Computed values

Q: What does ωB97M-V//r²SCAN+rVV10 give for the ligand transfer O* + COF2 → O-COF* + F*, which hands F to a top Hf atom (originally bonded to 6 O) on m-HfO2(-111), clean surface (1.31 nm^2 surface supercell) (remark: not checked against measurements)?
A: The adsorption energy of the reactant in the initial state, negative when bound is -0.84 eV and the reaction energy referenced to the separated reactants is -3.14 eV.

Task: estimate the ωB97M(2)//PBE0-D3(BJ) result for the gas-phase reaction BiHMe2 → BiMe2 + H (remark: not checked against measurements).
Answer: BDE at 298 K 247.6 kJ/mol

Task: estimate the HSE06 result for Si on N's site in beta-Si3N4 (P63/m) (on the N site with 3 Si neighbours at a mean 1.73 Å, net spin 0 μB at charge +1 and 1 μB at charge 0) (remark: one charge is never the lowest (negative U); other motions may carry the capture; such barriers missed their lab check, and real ones can be far lower).
Answer: Marcus-theory energy barrier to hole capture, initial charge 0 1.03 eV

Task: estimate the B2GP-PLYP-D3(BJ)//ωB97X-D3(BJ) result for the gas-phase reaction e + SnCl2(C2H4) → SnCl(C2H4) + Cl⁺ + 2e (remark: not checked against measurements).
Answer: 0 K thermochemical limit for the reaction 16.63 eV

Task: estimate the rev-vdW-DF2 result for CH3CH2CH2CH2 on the Sc/Si-terminated ScSi(010) surface (c < a < b setting).
Answer: Bader net charge Q_ads -0.67 e, ΔΦ_ads at an area of 1.16 nm² per adsorbate -0.09 eV and upper end of the adsorbate's harmonic vibrational spectrum 3011 cm⁻¹

Task: estimate the RPBE//rev-vdW-DF2 result for CH2 adsorbed on Ir(211) (remark: the same calculation in rev-vdW-DF2 missed its lab check).
Answer: formation energy referenced to gas-phase CH4 and H2 0.44 eV

Q: What does B2GP-PLYP-D3(BJ)//ωB97X-D3(BJ) give for gaseous InH3(NH3) (name: amminetrihydridoindium) (remark: not checked against measurements)?
A: The vertical ionization potential is 9.54 eV, the IP_ad (cation is a complex of weakly interacting fragments) is 7.88 eV, the adiabatic electron affinity for forming the anion as weakly bound fragments is -0.05 eV and the anion VDE (anion is a weakly bound complex of fragments) is 1.36 eV.

Task: estimate the r²SCAN on r²SCAN+rVV10 geometries result for a surface Zr atom (bonded to 5 F and 4 O; 2.1 Å below the surface's top heavy atom; one of 3 alike) of fluorinated m-ZrO2(-111) at a coverage of 18.0 F atoms nm⁻² (remark: the surface is metastable, as it has a lower form).
Answer: Bader effective charge of zirconium in the ground state 2.77 e and q_Bader(Zr) with the core hole (hole charge included) 2.85 e

Q: What does r²SCAN+rVV10 give for a ferroelectric orthorhombic (Pca2_1) HfO2 (001) film sandwiched between short-circuited VO2-terminated SrVO3(001) electrodes (8 cation planes thick, cubic perovskite SrVO3 strained to fit the film, abrupt single-domain model, polarization counted from cubic fluorite) (remark: not checked against measurements)?
A: The minimum principal strain of the electrode matched to the film (tensile positive) is -7.2 % and the maximum in-plane principal strain applied to the electrode to match the film (positive for tension) is -3.3 %.

Q: What does r²SCAN+rVV10 give for one Ca atom on a free-standing pristine MoS2 monolayer with the trigonal prismatic 1H structure (as adsorbed, periodic sheet model with 81 atoms) (remark: the spin state depends on the k-mesh)?
A: The HOMO energy referenced to vacuum at the atom-bearing face is -3.74 eV and the lowest unoccupied level relative to vacuum on the atom side is -3.67 eV.

Task: estimate the HSE06 (relaxed in HSE06) result for an interstitially incorporated O2 molecule in amorphous indium-zinc oxide (In:Zn molar ratio of 1:1) (at a site beside a void where it rests at charge 0 as a triplet O2 molecule, with O bonded to In at 2.60 Å, and O bonded to Zn at 2.29 Å, Zn at 2.40 Å, Fermi level at the conduction band minimum, against O2 gas) (remark: a learned potential made the glass; not checked against measurements, and a related check on crystals missed; without dispersion; one site in one model).
Answer: formation energy at charge 0 1.88 eV and formation energy at charge -2 0.95 eV

Task: estimate the RPBE on rescaled rev-vdW-DF2 geometries result for one Sb atom filling a single Rh vacancy 0.2 Å beneath the Al/Rh-terminated (110) facet of RhAl (Sb shifts off the site during geometry optimization) (remark: the same calculation in rev-vdW-DF2 missed its lab check on pure metals).
Answer: substitutional impurity formation energy (μ_Sb set by gaseous SbH3 minus 3/2 H2, μ_Rh by bulk solid Rh) 0.15 eV and ΔE_seg (this site minus the equivalent site at 4.3 Å depth) -3.74 eV

Q: What does LAK on r²SCAN geometries give for a Ga atom (bonded to 5 O; to 4 O without the defect; 2.42 Å from the defect) at an O vacancy holding one H (charge -1; as H on metal; the missing O was bonded to 2 In and 2 Ga; nearest metals Ga at 2.1 Å, In at 2.4 Å, Ga at 2.4 Å, In at 2.8 Å and In at 3.2 Å) in amorphous InGaZnO4 generated with a cooling rate of 270 K/ps (remark: such values missed their lab check; a learned potential made the glass; it may ionize in a larger cell; metals trap two of the electrons, and in HSE06 such forms are almost never as stable as charge +1; includes a lasting rearrangement of the glass)?
A: The C_Q(⁷¹Ga) is 21.1 MHz.

Task: estimate the PBEsol + Landauer transport result for Mg substituting for Ti at the (011) twin boundary in C54 TiSi2 (3.53 solute atoms per nm², with a the shortest axis and c the longest) (remark: the same calculation in r2SCAN missed its lab check on pure metals' clean boundaries; may not be converged).
Answer: ΔRA relative to the clean boundary 1.54 fΩ m², areal resistance 2.32 fΩ m², average electron reflection coefficient 58.7 % and Landauer–Büttiker conductance per unit area 0.2526 ×10¹⁵ S/m²

Q: What does r²SCAN + T-matrix and Boltzmann transport give for a substitutional Mg impurity at the Al site (MgAl) in AlN (charge state -1, free-carrier scattering neglected, defect concentration 1 × 10²⁰ cm⁻³, T = 300 K, RTA) (remark: this method missed its lab check on dopants that give free carriers; the defect's scattering is probably a little low)?
A: The phonon frequency at 50% thermal conductivity accumulation is 4.5 THz and the MFP below which phonons contribute 50% of the lattice thermal conductivity is 390 nm.

Q: What does binary-encounter-Bethe (BEB) theory on Hartree-Fock orbitals with an ωB97M-V threshold give for gaseous SbH2(NMe2) (name: (dimethylamido)dihydridoantimony) (remark: not checked against measurements)?
A: The total electron ionization (EI) cross-section maximum is 13.3 Å² and the E(σ_max) for electron-impact ionization is 67 eV.

Task: estimate the RPBE//rev-vdW-DF2 result for the reaction Ru(CH2CHCH2)2(cod)* → Ru(CH2CHCH2)2* + cod* on Ru(0001) (cod: 1,5-cyclooctadiene) (remark: this method puts whole depositions too far uphill).
Answer: surface reaction energy ΔE, each adsorbate in its own cell -1.07 eV

Q: What does HSE06-D3(BJ)//r²SCAN+rVV10 give for the etch step (*Ge)2Si(OH)2 + H2O(g) + H2O(g) → (*Ge)Si(OH)3 + *GeH + H2O(g) (H2O breaking the Si-Ge back bond, with a second H2O as the proton's relay; once the site has reacted with 1 H2O) on Si0.5Ge0.5(100)-(2×1):H (one H per dimer atom) (Si center, neighbors before reaction O (1.64 Å), O (1.65 Å), Ge (2.38 Å) and Ge (2.39 Å), scission of the 2.38 Å bond, 1.22 nm² cell) (remark: r2SCAN+rVV10 missed its lab check on barriers; a higher saddle may lie on the way; one random arrangement of the alloy; the saddle covers only part of the step)?
A: The ΔE‡ relative to the adsorbed reactants is 1.36 eV, the transition-state energy relative to the separated reactants is 0.32 eV and the ΔE‡_rev (adsorbed products → TS) is 1.20 eV.

Q: What does r2SCAN give for diffusion of the Si self-interstitial along the coincidence interface of Si-terminated CoSi2(111) with Ru(0001) (near-coincidence match 7:13, rotated through 5.2°, Ru layer strained in plane by 2% and 2%) (remark: this method missed its lab check; an idealized interface; metastable, as the host can rebuild around the defect; the defect's lowest form includes an antisite, and might come apart)?
A: The defect segregation energy, E_seg, from the CoSi2 bulk to the boundary (negative for attraction) is -1.50 eV.

Q: What does r²SCAN + dilute-defect thermodynamics give for Ni5Al3 (Cmmm) (0.2 at.% excess Ni, with the a axis shorter than b) (remark: this method missed its lab check on diffusion in compounds; a lower path may exist; a lower form of the defect may exist)?
A: The Arrhenius activation energy of D_b for the Ni antisite-vacancy pair at 300 °C, including defect formation and migration is 3.34 eV.

Q: What does rev-vdW-DF2 give for the reaction O2* → 2 O* on Si-terminated tetragonal MoSi2(112) precovered with 12.1 O per nm² (1.24 nm² cell) (remark: this method missed its lab check on clean surfaces' barriers; the surface itself rearranges; the layer rearranges into a higher form than its reference, and a lower one may exist; the layer has a lower arrangement that the search missed; may include a further rebuilding of the surface; the path may rise further; only an estimate, as no saddle converged)?
A: The activation barrier for the back reaction starting from separately adsorbed products is 4.06 eV.

Q: What does HSE06-D3//r²SCAN+rVV10 give for BH3/anatase-TiO2(101), clean surface (molecular adsorption, coverage 0.86 nm⁻²) (remark: not checked against measurements)?
A: The ΔE_ads relative to ½ B2H6(g) is -0.57 eV.

Q: What does scalar-relativistic r²SCAN give for the isolated neutral C–S diatomic system (lowest electronic state found, positive when S carries the partial positive charge)?
A: The net electric dipole at a pair distance of 0.07 Å is 3.47 D, the net electric dipole at a pair distance of 0.1 Å is 3.84 D, the net electric dipole at a pair distance of 0.125 Å is 3.81 D, the net electric dipole at a pair distance of 0.2 Å is -3.42 D, the net electric dipole at a pair distance of 0.25 Å is -3.37 D and the net electric dipole at a pair distance of 0.3 Å is -3.34 D.

Task: estimate the optB88-vdW//rev-vdW-DF2 result for the reaction Nb(cyclo[CCHCHCHCH])(Cp)* → Nb(Cp)* + cyclo[CCHCHCHCH]* on Si-terminated NbSi2(10-12) (remark: the same calculation in rev-vdW-DF2 missed its lab check; the barrier may be far too high, as the path may not begin at the reactant's lowest pose).
Answer: energy barrier for the surface reaction from the adsorbed initial state 0.74 eV

Q: What does transition-state theory on PBEsol give for a single Cu adatom at an A step (with a square microfacet), with Co in every second site of its edge, of Cu(111) (remark: the same calculation in r2SCAN+rVV10 missed its lab check on barriers; the added element's arrangement is assumed; the prefactor is assumed, and may be tenfold off)?
A: The step-down rate per path via exchange with a step-edge atom at 25 °C is 190000 s⁻¹, the step-down rate per path via exchange with a step-edge atom at 100 °C is 4.8e+06 s⁻¹, the step-down rate per path via exchange with a step-edge atom at 250 °C is 2e+08 s⁻¹ and the step-down rate per path via exchange with a step-edge atom at 400 °C is 1.5e+09 s⁻¹.

Q: What does RPBE//r²SCAN+rVV10 give for the reaction Al(C2H5)* + 2 F* → Al vacancy + AlF2(C2H5)(g) at a top Al atom (originally bonded to 3 F and 3 O) on fluorinated (0001)-oriented alpha-phase Al2O3, fluorine areal density 10.2×10¹⁴ cm⁻² (restructured surface, 1.37 nm² supercell) (remark: not checked against measurements; a state may be metastable; the starting site has a lower form; the surface has many rebuilt forms, and lower ones may exist)?
A: The desorption energy of the volatile etch product is 2.61 eV.

Q: What does HSE06 give for SrAg4Sb2 (R-3m, #166) (crystal structure from r2SCAN)?
A: The resistivity–mean free path product for transport along a, constant-λ approximation is 72.0 ×10⁻¹⁶ Ω m², the resistivity–mean free path product for transport along c, constant-λ approximation is 89.7 ×10⁻¹⁶ Ω m² and the resistivity scaling figure of merit ρλ (constant-λ approximation, from orientation-averaged σ) is 77.1 ×10⁻¹⁶ Ω m².

Q: What does transition-state theory on ωB97M-V//r²SCAN+rVV10 with a CCSD(T) cluster correction give for the reaction O-H* + SiH2I2 → O-SiH2I* + HI (first ligand exchange) on α-cristobalite SiO2(101) with 4.9 single Si-OH groups per nm² (periodic surface cell, 1.63 nm²) (remark: r2SCAN+rVV10 missed its lab check on barriers)?
A: The log₁₀ of the rate of crossing the barrier from the gas, per free site, in s⁻¹, at p = 1 Torr and T = 100 °C is -4.9, the log₁₀ of the rate of crossing the barrier from the gas, per free site, in s⁻¹, at p = 1 Torr and T = 200 °C is -3.9, the log₁₀ of the rate of crossing the barrier from the gas, per free site, in s⁻¹, at p = 1 Torr and T = 300 °C is -3.3, the log₁₀ of the rate of crossing the barrier from the gas, per free site, in s⁻¹, at p = 1 Torr and T = 400 °C is -2.8, the log10[k(100 °C)/s⁻¹], starting from the adsorbed state is 0.7 and the log10[k(200 °C)/s⁻¹], starting from the adsorbed state is 3.0.

Task: estimate the r²SCAN+rVV10 result for tetragonal (P42/nmc) HfO2 with Si on 12.5% of the cation sites, with the dopants filling adjacent cation planes in turn, normal to the polar phase's a axis (stress-free, Hf28Si4O64 cell) (remark: the tetragonal cell is distorted, and is tetragonal only on average).
Answer: mean Bader net atomic charge on silicon 3.30 e, mean Bader net atomic charge on hafnium 2.74 e and mean Bader net atomic charge on oxygen -1.40 e

Task: estimate the ωB97M-V//PBE0-D3(BJ) result for the gas-phase reaction NH2CH2CH2NH2 → CH2CH2NH2 + NH2 (remark: not checked against measurements).
Answer: reaction enthalpy at 298 K 364.4 kJ/mol

Q: What does r²SCAN+rVV10//rev-vdW-DF2 give for Al–F bond cleavage (Al(CH3CH(CH2)CH3)2F* → Al(CH3CH(CH2)CH3)2* + F*) on the Al/Co termination of CoAl(110) (remark: this method puts whole depositions too far uphill; the slab's lower magnetic state isn't used)?
A: The surface reaction energy ΔE, each adsorbate in its own cell is 0.41 eV.

Task: estimate the r²SCAN+rVV10 in VASP result for a supported Sb_4 cluster on a single layer of WSe2 (non-reacted adsorption configuration) (remark: this method missed its lab check).
Answer: energy of the heaped or upright form less the flat-lying form -1.63 eV